tetragonal SnSi11 in P-4m2, No. 115 | PET-OMat-S (machine-learned potential) | energy of formation: 0.1 eV per atom
NbW3CN3 in P3m1 | PET-MAD-S 1.6 (machine-learned potential) | energy of formation: -0.4 eV per atom
hexagonal MnP (manganese phosphide) in P63/mmc, No. 194 | AM05 (remark: doubtful: it relaxed to a cell whose proportions differ from the given one's by over 8%) | energy of formation: -0.6 eV per atom [experimental value: MnP (Pnma): formation enthalpy = -27 kcal/mol (298 K)]
trigonal Ga4GeTe7 in P-3m1, No. 164 | DFT (LDA) | energy of formation: -0.2 eV per atom
tetragonal GaVO4 (gallium vanadate) in I-4m2, No. 119 | DFT-PBE | energy of formation: -2.0 eV per atom
hexagonal Cd3SeTe2 in P63mc, No. 186 | DFT-PBEsol | energy of formation: -0.4 eV per atom
Sr2HfSnO6 in I4/m | DFT-PBEsol | energy of formation: -2.9 eV per atom
orthorhombic MnAs (manganese arsenide) in Pnma, No. 62 | MACE-MPA-0 (machine-learned potential) | energy of formation: -0.3 eV per atom [experimental value: MnAs (kaneite, P63/mmc): formation enthalpy = -57.3 kJ/mol, or -0.297 eV/atom (single crystal, 298.15 K)]